{"formula": "amorphous Ga-Zn oxide (Ga:Zn = 5:1)", "case": "O vacancy holding one H (charge 0; as H on metal; the missing O was bonded to 3 Ga and 1 Zn; nearest metals Ga at 1.6 Å, Ga at 1.9 Å, Ga at 2.3 Å, Zn at 2.7 Å and Ga at 3.4 Å)", "xc": "HSE", "remark": "not checked against measurements; a learned potential made the glass", "relative energy referenced to the average of the two adjacent charge states (if positive, not stable at any Fermi level) [eV]": 0.69}
{"formula": "a-In–Ga–Zn–O with cation ratio In:Ga:Zn = 2:1:3", "case": "O vacancy (charge +1; the missing O was bonded to 2 In and 2 Zn; nearest metals Zn at 2.0 Å, In at 2.0 Å, In at 2.4 Å, Zn at 2.8 Å and In at 3.4 Å)", "xc": "HSE", "remark": "not checked against measurements; a learned potential made the glass; it may ionize in a larger cell", "relative energy referenced to the average of the two adjacent charge states (if positive, not stable at any Fermi level) [eV]": 0.46}
{"formula": "a-In–Ga–Zn–O with cation ratio In:Ga:Zn = 4:1:1", "case": "O vacancy (charge +1; the missing O was bonded to 2 In and 1 Ga; nearest metals In at 1.9 Å, In at 2.0 Å, Ga at 2.8 Å, In at 3.2 Å and In at 4.0 Å)", "xc": "HSE", "remark": "not checked against measurements; a learned potential made the glass; it may ionize in a larger cell", "relative energy referenced to the average of the two adjacent charge states (if positive, not stable at any Fermi level) [eV]": 0.70}
{"formula": "amorphous InGaZnO4 cooled from the melt at 270 K/ps", "case": "O vacancy (charge +1; the missing O was bonded to 2 In and 1 Ga; nearest metals Ga at 1.3 Å, In at 2.3 Å, In at 3.0 Å, Zn at 3.1 Å and Zn at 3.6 Å)", "xc": "HSE", "remark": "not checked against measurements; a learned potential made the glass; it may ionize in a larger cell", "relative energy referenced to the average of the two adjacent charge states (if positive, not stable at any Fermi level) [eV]": 1.22}
{"formula": "a-InGaO (In:Ga = 1:1)", "case": "O vacancy holding one H (charge 0; as H on metal; the missing O was bonded to 2 In and 1 Ga; nearest metals Ga at 1.8 Å, In at 2.3 Å, In at 2.6 Å, In at 3.7 Å and In at 3.7 Å)", "xc": "HSE", "remark": "not checked against measurements; a learned potential made the glass; it may ionize in a larger cell", "relative energy referenced to the average of the two adjacent charge states (if positive, not stable at any Fermi level) [eV]": 0.31}
{"formula": "amorphous In-Ga oxide (In:Ga = 2:1)", "case": "O vacancy holding one H (charge 0; as H on metal; the missing O was bonded to 2 In and 1 Ga; nearest metals Ga at 1.9 Å, In at 2.2 Å, In at 2.3 Å, In at 3.4 Å and In at 3.5 Å)", "xc": "HSE", "remark": "not checked against measurements; a learned potential made the glass", "relative energy referenced to the average of the two adjacent charge states (if positive, not stable at any Fermi level) [eV]": 0.65}
{"formula": "amorphous Ga-Zn oxide (Ga:Zn = 1:1)", "case": "O vacancy (charge +1; the missing O was bonded to 1 Ga and 3 Zn; nearest metals Zn at 1.9 Å, Zn at 2.0 Å, Zn at 2.1 Å, Ga at 2.1 Å and Ga at 3.2 Å)", "xc": "HSE", "remark": "not checked against measurements; a learned potential made the glass", "relative energy referenced to the average of the two adjacent charge states (if positive, not stable at any Fermi level) [eV]": 1.32}
{"formula": "amorphous Ga2O3", "case": "O vacancy holding one H (charge 0; as H on metal; the missing O was bonded to 3 Ga; nearest metals Ga at 1.7 Å, Ga at 1.8 Å, Ga at 1.9 Å, Ga at 3.3 Å and Ga at 3.3 Å)", "xc": "HSE", "remark": "not checked against measurements; a learned potential made the glass", "relative energy referenced to the average of the two adjacent charge states (if positive, not stable at any Fermi level) [eV]": 0.82}
{"formula": "a-GaZnO (Ga:Zn = 1:2)", "case": "O vacancy holding one H (charge 0; as H on metal; the missing O was bonded to 1 Ga and 2 Zn; nearest metals Ga at 1.8 Å, Zn at 1.9 Å, Zn at 2.1 Å, Zn at 3.0 Å and Ga at 3.4 Å)", "xc": "HSE", "remark": "not checked against measurements; a learned potential made the glass", "relative energy referenced to the average of the two adjacent charge states (if positive, not stable at any Fermi level) [eV]": 1.07}
{"formula": "amorphous In-Ga-Zn oxide (In:Ga:Zn = 3:1:1)", "case": "O vacancy (charge +1; the missing O was bonded to 4 In; nearest metals In at 2.1 Å, In at 2.2 Å, In at 2.6 Å, In at 2.6 Å and In at 3.7 Å)", "xc": "HSE", "remark": "not checked against measurements; a learned potential made the glass; it may ionize in a larger cell", "relative energy referenced to the average of the two adjacent charge states (if positive, not stable at any Fermi level) [eV]": 0.62}
{"formula": "a-GaZnO (Ga:Zn = 1:5)", "case": "O vacancy (charge +1; the missing O was bonded to 4 Zn; nearest metals Zn at 1.8 Å, Zn at 1.9 Å, Zn at 2.0 Å, Zn at 2.4 Å and Zn at 3.1 Å)", "xc": "HSE", "remark": "not checked against measurements; a learned potential made the glass", "relative energy referenced to the average of the two adjacent charge states (if positive, not stable at any Fermi level) [eV]": 0.29}
{"formula": "a-GaZnO (Ga:Zn = 2:1)", "case": "O vacancy (charge +1; the missing O was bonded to 2 Ga and 1 Zn; nearest metals Ga at 1.9 Å, Zn at 2.3 Å, Ga at 2.4 Å, Ga at 2.9 Å and Ga at 3.3 Å)", "xc": "HSE", "remark": "not checked against measurements; a learned potential made the glass", "relative energy referenced to the average of the two adjacent charge states (if positive, not stable at any Fermi level) [eV]": 0.84}
{"formula": "amorphous In-Ga-Zn oxide (In:Ga:Zn = 2:1:1)", "case": "O vacancy (charge +1; the missing O was bonded to 3 In and 1 Ga; nearest metals In at 1.9 Å, In at 2.0 Å, Ga at 2.4 Å, In at 2.8 Å and Zn at 3.3 Å)", "xc": "HSE", "remark": "not checked against measurements; a learned potential made the glass; it may ionize in a larger cell", "relative energy referenced to the average of the two adjacent charge states (if positive, not stable at any Fermi level) [eV]": 0.79}
{"formula": "a-InGaO (In:Ga = 1:5)", "case": "O vacancy (charge +1; the missing O was bonded to 2 In and 2 Ga; nearest metals Ga at 2.1 Å, In at 2.2 Å, In at 2.2 Å, Ga at 2.6 Å and Ga at 3.1 Å)", "xc": "HSE", "remark": "not checked against measurements; a learned potential made the glass", "relative energy referenced to the average of the two adjacent charge states (if positive, not stable at any Fermi level) [eV]": 0.23}
{"formula": "a-In–Ga–Zn–O with cation ratio In:Ga:Zn = 1:2:1", "case": "O vacancy (charge +1; the missing O was bonded to 1 In, 1 Ga and 1 Zn; nearest metals Ga at 1.9 Å, In at 2.1 Å, Zn at 2.1 Å, Zn at 3.4 Å and Ga at 3.5 Å)", "xc": "HSE", "remark": "not checked against measurements; a learned potential made the glass", "relative energy referenced to the average of the two adjacent charge states (if positive, not stable at any Fermi level) [eV]": 0.81}
{"formula": "a-In–Ga–Zn–O with cation ratio In:Ga:Zn = 1:3:2", "case": "O vacancy holding one H (charge 0; as H on metal; the missing O was bonded to 2 Ga and 1 Zn; nearest metals Zn at 1.4 Å, Ga at 1.9 Å, Ga at 2.3 Å, Zn at 3.1 Å and Zn at 3.7 Å)", "xc": "HSE", "remark": "not checked against measurements; a learned potential made the glass", "relative energy referenced to the average of the two adjacent charge states (if positive, not stable at any Fermi level) [eV]": 1.20}
{"formula": "a-InGaO (In:Ga = 3:1)", "case": "O vacancy (charge +1; the missing O was bonded to 3 In; nearest metals In at 2.1 Å, In at 2.3 Å, In at 2.4 Å, In at 2.8 Å and Ga at 3.7 Å)", "xc": "HSE", "remark": "not checked against measurements; a learned potential made the glass; it may ionize in a larger cell", "relative energy referenced to the average of the two adjacent charge states (if positive, not stable at any Fermi level) [eV]": 0.28}
{"formula": "a-In–Ga–Zn–O with cation ratio In:Ga:Zn = 1:1:4", "case": "O vacancy (charge +1; the missing O was bonded to 4 Zn; nearest metals Zn at 1.8 Å, Zn at 1.9 Å, Zn at 2.0 Å, Zn at 2.3 Å and Ga at 3.5 Å)", "xc": "HSE", "remark": "not checked against measurements; a learned potential made the glass", "relative energy referenced to the average of the two adjacent charge states (if positive, not stable at any Fermi level) [eV]": 0.53}
{"formula": "a-In–Ga–Zn–O with cation ratio In:Ga:Zn = 1:4:1", "case": "O vacancy (charge +1; the missing O was bonded to 1 In and 2 Ga; nearest metals Ga at 1.7 Å, Ga at 2.2 Å, In at 2.5 Å, Ga at 3.1 Å and Ga at 3.4 Å)", "xc": "HSE", "remark": "not checked against measurements; a learned potential made the glass", "relative energy referenced to the average of the two adjacent charge states (if positive, not stable at any Fermi level) [eV]": 1.00}
{"formula": "amorphous In-Ga-Zn oxide (In:Ga:Zn = 2:3:1)", "case": "O vacancy (charge +1; the missing O was bonded to 2 In and 1 Ga; nearest metals Ga at 1.8 Å, In at 2.5 Å, In at 2.5 Å, Zn at 2.9 Å and Ga at 3.0 Å)", "xc": "HSE", "remark": "not checked against measurements; a learned potential made the glass; it may ionize in a larger cell", "relative energy referenced to the average of the two adjacent charge states (if positive, not stable at any Fermi level) [eV]": 0.56}
{"formula": "amorphous In-Ga-Zn oxide (In:Ga:Zn = 2:1:2)", "case": "O vacancy (charge +1; the missing O was bonded to 1 In, 1 Ga and 1 Zn; nearest metals Zn at 1.8 Å, In at 1.9 Å, Ga at 2.4 Å, Zn at 3.0 Å and In at 3.3 Å)", "xc": "HSE", "remark": "not checked against measurements; a learned potential made the glass", "relative energy referenced to the average of the two adjacent charge states (if positive, not stable at any Fermi level) [eV]": 0.95}